Computed values

- H adatom on the Rh(211) surface with an initial H areal density of 10.1 nm⁻², periodic surface cell of 1.78 square nanometres: rev-vdW-DF2 d(H_ads–Rh_surf), shortest 1.76 Å